Relaxed structures from a DFT study of interstitial N in Bi3SbTe6 (R-3m)

They can include metastable forms and reference structures, such as a clean host or a free molecule. Learned potentials proposed many of the starting structures, and made any amorphous part.

A periodic cell (Bi18NSb6Te36, charge -3), relaxed in r2SCAN+rVV10 with forces of up to 0.20 eV/Å left:
61
Lattice="-4.3691 -2.5225 -10.4233 8.7383 5.045 -10.4233 0 -15.1351 0" pbc="T T T"
Sb 4.425 -7.58 -18.823
Bi 4.292 -0.03 -18.801
Te 4.318 -10.015 -17.131
Te 2.262 -6.326 -17.145
Te 4.427 -2.555 -17.087
Te 2.195 1.266 -17.059
Te 0.026 -12.664 -14.266
Te 2.151 -1.214 -14.262
Te 4.453 2.57 -14.326
Te 2.257 -8.712 -14.221
Te -0.016 -5.076 -14.187
Te 4.352 -5.066 -14.173
Te 6.692 -1.255 -14.219
Te 6.467 -8.757 -14.143
Bi 2.243 -11.347 -12.567
Bi 4.4 0.048 -12.567
Sb 0.037 -15.111 -12.531
Bi -2.156 -11.366 -12.506
Bi 2.188 -3.749 -12.503
Bi 6.557 3.787 -12.488
Bi 0.001 -7.619 -12.429
Sb 4.378 -7.582 -12.39
Bi 6.508 -3.756 -12.426
Bi -2.13 -3.748 -12.427
Te 2.201 -13.862 -10.771
Te 0.072 -10.151 -10.457
Te -4.292 -10.137 -10.467
Te 4.363 -10.089 -10.483
Te 2.18 -6.214 -10.467
Te 4.351 -2.428 -10.451
Te 6.551 1.255 -10.485
Te -2.11 -13.897 -10.432
Te -2.182 -6.316 -10.443
Te 6.544 -6.3 -10.439
Te 0.015 -2.447 -10.43
Te 8.697 5.022 -10.444
Bi 2.191 -8.726 -8.467
Bi 6.647 -1.306 -8.467
Bi -2.14 -8.889 -8.412
Bi 6.487 -8.882 -8.377
Sb 0.018 -4.99 -8.399
Bi 4.337 -4.976 -8.409
Bi -2.268 -1.311 -8.418
Bi 0.268 -12.845 -8.081
Bi 2.121 -0.918 -8.081
Sb 3.86 2.227 -8.067
N 2.138 1.231 -7.503
Te 0.021 -7.492 -6.719
Te 4.371 -7.499 -6.664
Te -2.144 -3.868 -6.705
Te -2.294 -11.375 -6.648
Te 2.108 -3.862 -6.643
Te 2.188 -11.001 -6.545
Te 4.677 -0.17 -6.543
Te -0.354 -0.211 -6.41
Te -0.041 -10.088 -3.767
Te 2.156 -6.309 -3.75
Te 2.196 1.269 -3.823
Te 0.017 -2.633 -3.719
Bi 0.059 -12.581 -2.002
Sb -0.007 -5.03 -1.965

A periodic cell (Bi18NSb6Te36, charge -1), relaxed in r2SCAN+rVV10 with forces of up to 0.15 eV/Å left:
61
Lattice="-4.3691 -2.5225 -10.4233 8.7383 5.045 -10.4233 0 -15.1351 0" pbc="T T T"
Sb 4.339 -7.61 -18.89
Bi 4.293 -0.012 -18.809
Te 4.322 -10.047 -17.13
Te 2.271 -6.396 -17.099
Te 2.005 1.146 -17.136
Te 4.419 -2.505 -17.008
Te 4.37 -12.592 -14.27
Te -0.058 -12.671 -14.231
Te 2.206 -8.751 -14.202
Te 6.457 -8.785 -14.208
Te 4.351 -5.017 -14.213
Te 2.161 -1.202 -14.154
Te 6.602 -1.181 -14.15
Te 0.008 -5.111 -14.105
Bi 2.174 -11.324 -12.576
Sb -0.034 -15.123 -12.509
Bi -2.232 -11.334 -12.466
Sb 4.374 -7.556 -12.46
Bi 6.526 -3.751 -12.487
Bi 6.534 -11.338 -12.45
Bi -0.027 -7.61 -12.379
Bi -2.156 -3.755 -12.431
Bi 2.217 -3.746 -12.414
Bi 4.36 0.064 -12.448
Te 2.042 -13.817 -10.593
Te 4.333 -9.952 -10.574
Te -2.206 -13.891 -10.463
Te -0.018 -10.127 -10.42
Te 8.711 -10.073 -10.42
Te -2.212 -6.305 -10.422
Te 2.178 -6.273 -10.41
Te 6.537 -6.306 -10.445
Te 0.027 -2.467 -10.405
Te 4.395 -2.466 -10.392
Te 8.723 -2.528 -10.409
Te 6.518 1.292 -10.395
Sb 4.151 -12.605 -8.513
Bi 6.468 -8.856 -8.409
Bi -2.219 -8.823 -8.403
Bi 2.12 -8.802 -8.351
Sb 0.003 -5.004 -8.375
Bi 4.287 -5.03 -8.372
Bi -2.182 -1.268 -8.376
Bi 2.312 -0.954 -8.39
Bi -0.084 -12.617 -8.336
Bi 6.578 -1.313 -8.209
N 3.699 0.7 -7.747
Te -2.299 -11.386 -6.676
Te 2.138 -11.318 -6.66
Te -0.03 -7.488 -6.669
Te -2.148 -3.803 -6.671
Te 2.073 -3.8 -6.716
Te -0.031 -15.121 -6.597
Te 4.326 -7.568 -6.614
Te 4.518 -0.364 -6.203
Te -0.042 -10.069 -3.818
Te 2.216 1.255 -3.828
Te 2.09 -6.256 -3.725
Te 0.008 -2.576 -3.732
Bi -0.017 -12.592 -2.089
Sb -0.012 -4.991 -1.979

A periodic cell (Bi18NSb6Te36, charge +1), relaxed in r2SCAN+rVV10 with forces of up to 0.14 eV/Å left:
61
Lattice="-4.3691 -2.5225 -10.4233 8.7383 5.045 -10.4233 0 -15.1351 0" pbc="T T T"
Sb 4.336 -7.539 -18.838
Bi 4.405 -0.009 -18.809
Te 2.149 -13.855 -17.176
Te 4.346 -10.008 -17.114
Te 2.208 -6.311 -17.077
Te 4.337 -2.5 -17.03
Te 4.338 -12.611 -14.263
Te 4.353 -4.99 -14.289
Te 2.202 -8.822 -14.216
Te 6.482 -8.774 -14.247
Te -0.01 -5.097 -14.205
Te 2.083 -1.204 -14.183
Te 6.586 -1.192 -14.211
Te -0.052 -12.69 -14.145
Sb 4.385 -7.513 -12.578
Bi 2.2 -11.363 -12.48
Bi 6.55 -11.314 -12.537
Bi 2.181 -3.723 -12.532
Bi 6.531 -3.747 -12.516
Bi 4.349 0.043 -12.481
Sb 0.017 -15.099 -12.378
Bi -2.221 -11.392 -12.432
Bi 0.003 -7.629 -12.442
Bi -2.175 -3.826 -12.435
Te 4.404 -9.866 -10.649
Te 2.145 -13.894 -10.455
Te 6.522 -6.247 -10.468
Te 8.702 5.025 -10.465
Te -2.246 -13.886 -10.412
Te -0.031 -10.134 -10.402
Te -2.198 -6.354 -10.428
Te 2.161 -6.372 -10.362
Te -0.013 -2.574 -10.4
Te 4.334 -2.524 -10.415
Te 8.634 -2.477 -10.376
Te 6.505 1.296 -10.386
Sb 4.527 -12.347 -8.683
Bi 2.197 -8.777 -8.5
Bi -2.23 -8.845 -8.377
Bi 6.571 -8.747 -8.433
Sb -0.04 -5.096 -8.401
Bi 4.365 -5.053 -8.371
Bi -2.226 -1.307 -8.389
Bi -0.042 -12.705 -8.322
Bi 2.111 -1.343 -8.309
Bi 6.49 -1.243 -8.321
N 3.515 1.703 -7.218
Te -2.253 -11.39 -6.657
Te 0.025 -7.569 -6.7
Te 4.349 -7.591 -6.651
Te 2.094 -3.875 -6.661
Te -2.137 -3.834 -6.654
Te -0.099 -0.084 -6.592
Te 2.321 -11.882 -6.481
Te 4.099 -0.076 -6.305
Te -0.004 -10.1 -3.826
Te -0.001 -2.597 -3.788
Te 2.099 -6.306 -3.746
Te 2.2 1.239 -3.682
Sb 0.024 -5.045 -2.098
Bi -0.02 -12.588 -2.031

A periodic cell (Bi18NSb6Te36, charge +3), relaxed in r2SCAN+rVV10 with forces of up to 0.16 eV/Å left:
61
Lattice="-4.3691 -2.5225 -10.4233 8.7383 5.045 -10.4233 0 -15.1351 0" pbc="T T T"
Te 4.344 -5.048 -20.802
Sb 4.36 -7.606 -18.781
Bi 4.382 -0.038 -18.779
Te 2.117 -13.909 -17.115
Te 4.396 -10.056 -17.087
Te 2.243 -6.323 -17.092
Te 4.335 -2.547 -17.02
Te 4.382 -12.602 -14.25
Te 0.042 -12.677 -14.189
Te 2.255 -8.805 -14.211
Te 6.454 -8.789 -14.181
Te 4.355 -5.104 -14.196
Te -0.01 -5.049 -14.247
Te 2.151 -1.198 -14.188
Te 6.611 -1.214 -14.211
Bi -2.139 -11.379 -12.53
Bi 2.232 -11.304 -12.478
Bi 0.021 -7.564 -12.506
Sb 4.355 -7.55 -12.464
Bi 6.567 -3.769 -12.509
Bi 2.185 -3.735 -12.527
Bi 4.434 0.018 -12.48
Bi 6.528 3.768 -12.513
Bi -2.183 -3.95 -12.44
Sb 0.151 0.085 -12.385
Te 2.14 1.235 -10.477
Te -2.209 -13.867 -10.428
Te -0.021 -10.08 -10.428
Te 4.386 -10.07 -10.432
Te -2.179 -6.325 -10.45
Te 2.167 -6.324 -10.379
Te 6.541 -6.292 -10.448
Te -4.331 -2.5 -10.361
Te -0.007 -2.546 -10.426
Te 4.367 -2.548 -10.432
Te 6.578 1.268 -10.432
Bi -0.064 -12.615 -8.462
Sb 4.425 -12.578 -8.452
Bi 2.181 -8.704 -8.477
Bi -2.243 -1.294 -8.501
Bi 2.15 -1.317 -8.464
Bi 6.664 -1.328 -8.481
Bi 6.529 -8.796 -8.356
Sb -0.037 -5.036 -8.357
Bi -2.187 -8.862 -8.307
Bi 4.337 -5.034 -8.305
Te -2.241 -11.402 -6.655
Te 0.014 -7.51 -6.667
Te -2.141 -3.777 -6.667
Te 2.11 -3.809 -6.653
Te 2.248 -11.625 -6.634
Te 4.332 -7.587 -6.596
Te 4.153 0.198 -6.627
Te 0.255 0.146 -6.508
N 2.239 1.291 -5.913
Te -0.009 -10.096 -3.83
Te 2.124 -6.288 -3.771
Te -0.012 -2.623 -3.763
Te 2.245 1.296 -3.72
Bi -0.144 -12.527 -2.016
Sb 0.007 -5.059 -2.042

A periodic cell (Bi18NSb6Te36, charge +3, atomic moments summing to 1.2 μB), relaxed in r2SCAN+rVV10 with forces of up to 0.27 eV/Å left:
61
Lattice="-4.3691 -2.5225 -10.4233 8.7383 5.045 -10.4233 0 -15.1351 0" pbc="T T T"
Bi 4.489 -0.116 -18.87
Sb 4.34 -7.581 -18.784
Te 1.917 -13.897 -17.053
Te 4.362 -10.052 -17.059
Te 2.23 -6.354 -17.045
Te 4.397 -2.563 -17.027
Te -0.007 -5.063 -14.259
Te 2.272 -8.816 -14.214
Te 6.505 -8.82 -14.199
Te 4.37 -5.117 -14.216
Te 2.114 -1.259 -14.164
Te 6.597 -1.253 -14.214
Te 4.409 2.521 -14.234
Te -0.002 -12.834 -14.122
Bi 0.059 -7.595 -12.521
Sb 4.396 -7.544 -12.493
Bi -2.182 -3.837 -12.467
Bi 2.188 -3.821 -12.479
Bi 6.53 -3.782 -12.472
Bi 4.398 -0.004 -12.487
Bi 6.585 3.761 -12.473
Bi -2.347 -11.294 -12.385
Bi 2.341 -11.311 -12.42
Sb -0.003 -0.202 -12.387
Te 4.354 -10.118 -10.46
Te -2.188 -13.894 -10.372
Te 0.019 -10.099 -10.418
Te -2.179 -6.331 -10.38
Te 2.163 -6.331 -10.405
Te 6.542 -6.315 -10.422
Te -0.005 -2.59 -10.399
Te -4.361 -2.544 -10.409
Te 4.368 -2.537 -10.422
Te 2.177 1.226 -10.424
Te 6.558 1.231 -10.423
Sb 4.345 2.408 -8.567
Bi -0.092 -12.712 -8.478
Bi 2.209 -8.808 -8.371
Bi 6.563 -8.769 -8.352
Bi 4.366 -5.039 -8.365
Bi -2.171 -8.891 -8.34
Sb 0.029 -5.114 -8.31
Bi -2.192 -1.324 -8.336
Bi 2.152 -1.307 -8.334
Bi 6.518 -1.266 -8.3
Te -2.233 -11.444 -6.672
Te 4.352 0.048 -6.673
Te 2.471 -11.395 -6.582
Te 0.012 -7.55 -6.623
Te 4.378 -7.556 -6.631
Te -2.146 -3.869 -6.637
Te 2.147 -3.839 -6.604
Te -0.018 -0.013 -6.607
N 4.389 -10.942 -5.68
Te -0.019 -10.094 -3.779
Te 2.107 -6.285 -3.758
Te -0.002 -2.577 -3.796
Te 2.231 1.265 -3.719
Bi -0.046 -12.626 -2.056
Sb -0.003 -5.042 -2.108
Te -0.005 -7.585 -0.009

A periodic cell (Bi18NSb6Te36, charge -2, atomic moments summing to 0.6 μB), relaxed in r2SCAN+rVV10 with forces of up to 0.20 eV/Å left:
61
Lattice="-4.3691 -2.5225 -10.4233 8.7383 5.045 -10.4233 0 -15.1351 0" pbc="T T T"
Te 4.376 -5.044 -20.804
Te 4.369 2.522 -20.794
Sb 4.411 -7.569 -18.796
Bi 4.304 -0.025 -18.745
Te 4.346 -10.01 -17.082
Te 2.246 -6.3 -17.115
Te 4.395 -2.542 -17.023
Te 2.166 1.25 -17.028
Te 4.47 -12.552 -14.313
Te -0.028 -12.642 -14.234
Te 2.267 -8.648 -14.227
Te -0.011 -5.077 -14.157
Te 2.148 -1.27 -14.231
Te 6.749 -1.281 -14.225
Te 6.478 -8.755 -14.112
Te 4.368 -5.068 -14.125
Bi 2.239 -11.232 -12.584
Sb -0.06 -0.035 -12.56
Bi 4.496 -0.009 -12.58
Bi 6.561 3.788 -12.459
Bi -2.17 -11.359 -12.448
Bi 0.005 -7.588 -12.395
Sb 4.383 -7.552 -12.37
Bi -2.155 -3.787 -12.395
Bi 2.188 -3.766 -12.448
Bi 6.537 -3.768 -12.394
Te 2.177 -13.874 -11.001
Te -2.126 -13.889 -10.395
Te 0.062 -10.179 -10.387
Te 4.352 -10.109 -10.443
Te -2.177 -6.318 -10.413
Te 2.188 -6.299 -10.382
Te 6.546 -6.294 -10.409
Te 0.015 -2.468 -10.395
Te 4.322 -2.423 -10.385
Te 6.53 1.257 -10.439
N 2.189 1.258 -8.917
Bi -2.157 -8.878 -8.372
Bi 2.192 -8.809 -8.385
Sb 0.019 -5.009 -8.368
Bi 4.341 -4.996 -8.373
Bi -2.221 -1.282 -8.368
Bi 6.576 -1.263 -8.382
Bi 6.5 -8.874 -8.322
Bi 0.174 -12.761 -8.209
Bi 2.143 -1.042 -8.207
Sb 4.032 2.325 -8.236
Te 0.036 -7.52 -6.689
Te -2.128 -3.841 -6.659
Te -2.272 -11.384 -6.633
Te 4.364 -7.537 -6.606
Te 2.114 -3.847 -6.63
Te 2.225 -11.319 -6.486
Te 4.417 0.017 -6.483
Te -0.115 -0.068 -6.424
Te 2.125 -13.905 -3.798
Te -0.036 -10.082 -3.736
Te 2.163 -6.296 -3.698
Te 0.023 -2.625 -3.689
Bi 0.013 -12.583 -1.97
Sb 0.018 -5.039 -1.945

A periodic cell (Bi18NSb6Te36, atomic moments summing to 0.6 μB), relaxed in r2SCAN+rVV10 with forces of up to 0.20 eV/Å left:
61
Lattice="-4.3691 -2.5225 -10.4233 8.7383 5.045 -10.4233 0 -15.1351 0" pbc="T T T"
Te 4.358 -5.041 -20.803
Sb 4.34 -7.603 -18.868
Bi 4.296 -0.002 -18.784
Te 4.311 -10.052 -17.107
Te 2.271 -6.381 -17.094
Te 1.972 1.105 -17.142
Te 4.456 -2.518 -17
Te 4.368 -12.611 -14.274
Te -0.06 -12.657 -14.237
Te 6.455 -8.794 -14.195
Te 2.207 -8.734 -14.209
Te 4.351 -5.056 -14.173
Te 2.174 -1.213 -14.152
Te -0.005 -5.082 -14.142
Te 6.609 -1.203 -14.143
Bi 2.18 -11.292 -12.595
Sb -0.078 -15.125 -12.549
Bi -2.222 -11.33 -12.467
Bi 6.526 -11.347 -12.459
Sb 4.374 -7.554 -12.453
Bi -2.191 -3.776 -12.461
Bi 6.542 -3.768 -12.459
Bi -0.028 -7.582 -12.389
Bi 2.209 -3.751 -12.391
Bi 4.39 0.059 -12.436
Te 2.031 -13.809 -10.593
Te -2.211 -13.884 -10.472
Te 4.321 -10.027 -10.518
Te -0.001 -10.112 -10.434
Te 8.698 -10.083 -10.417
Te -2.188 -6.279 -10.404
Te 2.179 -6.278 -10.4
Te 6.534 -6.327 -10.42
Te -0.026 -2.47 -10.445
Te 4.385 -2.473 -10.396
Te 6.522 1.277 -10.393
Sb 4.096 -12.724 -8.561
Bi 2.178 -1.004 -8.535
Bi -2.224 -16.393 -8.363
Bi 6.46 -8.886 -8.381
Bi -2.18 -8.808 -8.404
Bi 2.141 -8.807 -8.355
Sb 0.019 -4.97 -8.38
Bi 4.316 -5.026 -8.369
Bi -0.11 -12.597 -8.334
Bi 6.619 -1.284 -8.194
N 3.705 0.523 -7.788
Te -2.301 -11.368 -6.663
Te 2.147 -11.356 -6.681
Te 0.004 -7.448 -6.669
Te -2.153 -3.798 -6.662
Te 2.144 -3.691 -6.706
Te -0.04 -15.116 -6.621
Te 4.329 -7.557 -6.603
Te 4.67 -0.131 -6.13
Te 2.19 -13.869 -3.83
Te -0.036 -10.066 -3.815
Te 2.096 -6.231 -3.731
Te -0.014 -2.593 -3.75
Bi -0.034 -12.586 -2.069
Sb -0.008 -5.004 -1.988

A periodic cell (Bi18NSb6Te36, charge +2, atomic moments summing to 0.6 μB), relaxed in r2SCAN+rVV10 with forces of up to 0.16 eV/Å left:
61
Lattice="-4.3691 -2.5225 -10.4233 8.7383 5.045 -10.4233 0 -15.1351 0" pbc="T T T"
Sb 4.336 -7.54 -18.819
Bi 4.412 -0.003 -18.819
Te 2.178 -13.821 -17.198
Te 4.345 -10.009 -17.094
Te 2.21 -6.323 -17.07
Te 4.327 -2.507 -17.028
Te 4.332 -12.617 -14.271
Te 6.483 -8.773 -14.252
Te 4.341 -5.013 -14.279
Te 2.212 -8.815 -14.204
Te -0.015 -5.09 -14.228
Te 2.063 -1.194 -14.187
Te 6.585 -1.189 -14.216
Te -0.056 -12.711 -14.147
Bi 6.548 -11.323 -12.561
Sb 4.388 -7.507 -12.57
Bi -2.219 -11.396 -12.461
Bi 2.182 -11.36 -12.486
Bi 2.16 -3.714 -12.542
Bi 6.525 -3.748 -12.517
Bi 4.35 0.029 -12.483
Sb 0.004 -15.114 -12.364
Bi -0.01 -7.637 -12.445
Bi -2.194 -3.85 -12.444
Te 4.388 -9.89 -10.615
Te 8.7 -10.109 -10.467
Te 6.519 -6.236 -10.469
Te -2.255 -13.882 -10.405
Te -0.036 -10.135 -10.412
Te -2.193 -6.362 -10.426
Te 2.155 -6.365 -10.359
Te -0.043 -2.591 -10.421
Te 4.327 -2.529 -10.43
Te 8.633 -2.481 -10.369
Te 2.2 1.268 -10.387
Te 6.529 1.279 -10.412
Sb 4.577 -12.351 -8.715
Bi 2.185 -8.748 -8.493
Bi -0.051 -12.722 -8.355
Bi -2.23 -8.849 -8.363
Bi 6.575 -8.734 -8.435
Sb -0.056 -5.094 -8.386
Bi 4.352 -5.044 -8.362
Bi 2.053 -1.357 -8.389
Bi -2.255 -1.305 -8.382
Bi 6.515 -1.276 -8.341
N 3.763 1.831 -7.001
Te 0.012 -7.548 -6.688
Te 2.085 -3.857 -6.662
Te -2.248 -11.398 -6.65
Te 4.35 -7.586 -6.65
Te -2.153 -3.834 -6.641
Te -0.102 -0.086 -6.62
Te 2.323 -11.908 -6.5
Te 4.035 -0.111 -6.362
Te -0.006 -10.101 -3.839
Te 2.102 -6.307 -3.767
Te -0.01 -2.604 -3.804
Te 2.223 1.252 -3.637
Sb 0.027 -5.056 -2.1
Bi -0.041 -12.579 -2.031

A periodic cell (Bi18NSb6Te36, charge +2, atomic moments summing to 0.6 μB), relaxed in r2SCAN+rVV10 with forces of up to 0.21 eV/Å left:
61
Lattice="-4.3691 -2.5225 -10.4233 8.7383 5.045 -10.4233 0 -15.1351 0" pbc="T T T"
Sb 4.354 -7.441 -18.993
Bi 4.364 -0.03 -18.818
Te 4.363 -9.967 -17.107
Te 2.265 -6.353 -17.096
Te 2.089 1.206 -17.132
Te 4.377 -2.536 -17.014
Te 4.562 2.635 -15.257
Te 0.079 -12.68 -14.155
Te 2.282 -8.866 -14.192
Te 6.477 -8.878 -14.163
Te 4.364 -5.092 -14.205
Te -0.011 -5.031 -14.235
Te 2.167 -1.162 -14.157
Te 6.569 -1.162 -14.189
N 4.406 2.543 -13.239
Sb 4.411 -7.576 -12.567
Bi -2.158 -11.362 -12.48
Bi 0.037 -7.576 -12.506
Bi -2.175 -3.796 -12.465
Bi 2.189 -3.757 -12.48
Bi 6.566 -3.752 -12.507
Sb 0.003 -0.001 -12.489
Bi 2.311 -11.437 -12.363
Bi 4.358 0.147 -12.363
Bi 6.392 3.687 -12.321
Te 0.071 -10.133 -10.469
Te 4.369 -2.445 -10.469
Te -2.206 -13.883 -10.433
Te -4.358 -10.099 -10.415
Te 4.36 -10.052 -10.36
Te -2.166 -6.339 -10.446
Te 2.186 -6.294 -10.413
Te 6.537 -6.274 -10.445
Te -0.018 -2.541 -10.43
Te 2.145 1.236 -10.383
Te 6.584 1.228 -10.361
Te 8.67 5.004 -10.424
Sb 0.106 -5.124 -8.568
Bi 6.528 -8.818 -8.395
Bi -2.18 -1.26 -8.402
Sb 4.309 2.483 -8.423
Bi -0.046 -12.616 -8.326
Bi 2.162 -8.853 -8.308
Bi -2.199 -8.806 -8.346
Bi 4.385 -5.075 -8.343
Bi 2.16 -1.304 -8.327
Bi 6.525 -1.274 -8.307
Te -2.278 -11.381 -6.68
Te 0.004 -7.479 -6.674
Te -2.082 -3.85 -6.682
Te 2.115 -3.853 -6.677
Te 2.233 -11.403 -6.644
Te 4.361 -7.56 -6.59
Te -0.029 -0.019 -6.598
Te 4.351 0.063 -6.642
Te 0.009 -10.108 -3.814
Te 2.145 -6.288 -3.783
Te 2.228 1.285 -3.753
Te -0.079 -2.572 -3.737
Sb 0.017 -5.012 -2.143
Bi -0.004 -12.601 -2.042

A periodic cell (Bi18NSb6Te36, charge +1), relaxed in r2SCAN+rVV10:
61
Lattice="-4.3691 -2.5225 -10.4233 8.7383 5.045 -10.4233 0 -15.1351 0" pbc="T T T"
Sb 4.354 -7.538 -18.859
Bi 4.468 0.007 -18.852
Te 2.198 1.27 -17.206
Te 4.383 -9.993 -17.116
Te 2.235 -6.278 -17.116
Te 4.368 -2.489 -17.064
Te 0.028 -5.051 -14.25
Te 4.375 2.526 -14.273
Te 0.001 -12.69 -14.18
Te 2.271 -8.812 -14.226
Te 6.523 -8.767 -14.24
Te 4.376 -5.029 -14.246
Te 2.12 -1.219 -14.179
Te 6.615 -1.196 -14.224
Sb 4.42 -7.509 -12.566
Bi -2.151 -11.37 -12.49
Bi 2.236 -11.362 -12.491
Bi 6.595 -11.325 -12.54
Bi 0.051 -7.599 -12.493
Bi -2.131 -3.805 -12.461
Bi 2.188 -3.744 -12.492
Bi 6.554 -3.726 -12.498
Bi 4.387 0.05 -12.49
Sb 0.062 0.036 -12.4
Te 4.415 -9.949 -10.552
Te -2.138 -6.341 -10.461
Te 6.548 -6.247 -10.463
Te 6.685 1.239 -10.536
Te 2.195 1.265 -10.458
Te -2.209 -13.854 -10.424
Te 0.004 -10.103 -10.419
Te 2.204 -6.392 -10.374
Te 0.006 -2.556 -10.421
Te 4.362 -2.514 -10.422
Te 8.673 -2.462 -10.376
Sb 4.643 -12.447 -8.736
Bi -2.183 -8.818 -8.383
Bi 2.216 -8.838 -8.412
Bi 6.608 -8.747 -8.432
Sb 0.018 -5.074 -8.431
Bi 4.381 -5.05 -8.383
Bi -2.199 -1.271 -8.403
Bi 6.559 -1.228 -8.404
Bi -0.041 -12.65 -8.322
Bi 2.132 -1.284 -8.321
N 3.451 1.972 -7.196
Te -2.246 -11.368 -6.671
Te 0.051 -7.54 -6.692
Te -2.09 -3.819 -6.688
Te 2.14 -3.834 -6.667
Te 4.398 -7.587 -6.645
Te -0.074 -0.043 -6.605
Te 2.185 -11.701 -6.405
Te 4.073 0.147 -6.396
Te 0.013 -10.066 -3.831
Te 2.194 -6.306 -3.814
Te 0.035 -2.582 -3.814
Te 2.229 1.284 -3.692
Sb 0.074 -5.028 -2.137
Bi 0.011 -12.557 -2.039
Te 0 -0.001 -0.063

A periodic cell (Bi18NSb6Te36, charge +1), relaxed in r2SCAN+rVV10 with forces of up to 0.17 eV/Å left:
61
Lattice="-4.3691 -2.5225 -10.4233 8.7383 5.045 -10.4233 0 -15.1351 0" pbc="T T T"
Sb 4.4 -7.482 -18.821
Bi 4.262 0.017 -18.755
Te 2.087 -13.872 -17.083
Te 4.4 -9.95 -17.097
Te 2.234 -6.314 -17.075
Te 4.336 -2.49 -17.03
Te 0.017 -5.055 -14.267
Te 0.003 -12.637 -14.153
Te 4.347 -12.583 -14.23
Te 4.363 -5.103 -14.159
Te 2.103 -1.23 -14.187
Te 6.571 -1.241 -14.228
Te 2.267 -8.772 -14.137
Te 6.484 -8.745 -14.147
Bi -2.167 -3.737 -12.581
Sb 0.018 -15.115 -12.458
Bi 6.533 -11.33 -12.463
Bi 2.174 -3.777 -12.451
Bi 4.333 0.036 -12.478
Bi -2.148 -11.316 -12.389
Bi 2.192 -11.334 -12.439
Bi 0.062 -7.511 -12.427
Sb 4.379 -7.518 -12.411
Bi 6.565 -3.769 -12.449
Te -2.296 -6.247 -10.559
Te -4.337 -2.53 -10.451
Te -0.044 -2.5 -10.468
Te 6.543 1.261 -10.47
Te -2.183 -13.837 -10.403
Te 4.364 -10.077 -10.355
Te 0.014 -10.043 -10.392
Te 2.16 -6.294 -10.39
Te 6.568 -6.265 -10.396
Te 4.345 -2.518 -10.404
Te 2.172 1.238 -10.401
Bi -2.191 -8.585 -8.502
Sb -0.266 -5.166 -8.535
Bi -2.201 -16.36 -8.354
Bi -0.036 -12.59 -8.359
Bi 6.596 -8.801 -8.404
Bi 2.103 -1.314 -8.369
Sb 4.354 2.489 -8.429
Bi 4.331 -5.049 -8.338
Bi 6.521 -1.249 -8.349
Bi 2.291 -8.845 -8.192
N -0.615 -7.075 -7.737
Te 2.281 -11.419 -6.666
Te -2.209 -11.244 -6.685
Te 1.974 -3.959 -6.704
Te -2.209 -3.786 -6.69
Te 4.327 0.036 -6.667
Te -0.021 -15.119 -6.595
Te 4.503 -7.578 -6.565
Te 0.376 -7.623 -6.067
Te 2.227 -13.791 -3.776
Te 0.003 -10.094 -3.764
Te -0.045 -2.556 -3.801
Te 2.189 -6.253 -3.749
Sb -0.082 -5.02 -2.121
Bi -0.004 -12.633 -1.98
Te -0.002 -7.503 -0.009

A periodic cell (Bi18NSb6Te36, atomic moments summing to 0.6 μB), relaxed in r2SCAN+rVV10 with forces of up to 0.20 eV/Å left:
61
Lattice="-4.3691 -2.5225 -10.4233 8.7383 5.045 -10.4233 0 -15.1351 0" pbc="T T T"
Sb 4.362 -7.519 -18.865
Bi 4.485 0.098 -18.667
Te 4.389 -9.963 -17.16
Te 2.118 -13.843 -17.054
Te 2.254 -6.449 -17.028
Te 4.373 -2.502 -16.987
Te 4.351 -12.55 -14.356
Te 0.052 -5.004 -14.265
Te 6.612 -1.274 -14.345
Te 6.507 -8.802 -14.18
Te 4.382 -5.142 -14.164
Te 2.176 -1.184 -14.188
Te -0.013 -12.626 -14.148
Te 2.243 -8.805 -14.146
Bi 4.599 0.127 -12.592
Bi 6.63 3.602 -12.613
Sb 0.056 -15.076 -12.457
Bi -2.211 -11.268 -12.5
Bi -0.032 -7.534 -12.512
Bi 6.552 -3.78 -12.454
Bi -2.109 -3.732 -12.494
Bi 2.23 -3.729 -12.495
Bi 2.212 -11.323 -12.437
Sb 4.393 -7.589 -12.433
N 6.71 1.198 -11.866
Te -0.014 -10.043 -10.458
Te 6.577 -6.282 -10.461
Te 0.026 -2.492 -10.451
Te -2.174 -13.831 -10.443
Te 4.403 -10.14 -10.423
Te 2.184 -6.274 -10.419
Te -2.247 -6.24 -10.432
Te 4.402 -2.448 -10.424
Te 8.664 -2.378 -10.448
Te 2.243 1.293 -10.394
Te 6.512 1.349 -9.836
Bi 2.211 -8.784 -8.455
Bi -2.17 -16.343 -8.426
Bi -0.026 -12.579 -8.43
Bi -2.223 -8.775 -8.395
Bi 6.555 -8.829 -8.407
Sb -0.003 -5.033 -8.448
Bi 4.386 -5.047 -8.418
Bi 2.165 -1.236 -8.371
Sb 4.176 -12.538 -8.256
Bi 6.523 -1.337 -8.257
Te -2.253 -11.332 -6.711
Te 4.383 -7.569 -6.664
Te 0.033 -7.471 -6.735
Te 2.171 -3.828 -6.71
Te -0.005 -15.061 -6.639
Te 2.116 -11.277 -6.596
Te -1.994 -3.698 -6.595
Te 4.312 0.072 -6.593
Te 0.113 -2.486 -3.947
Te 2.285 -13.778 -3.757
Te -0.026 -10.057 -3.814
Te 2.178 -6.262 -3.831
Sb -0.219 -4.866 -2.171
Bi 0.005 -12.591 -2.066
Te 0.017 -0.021 -0.019
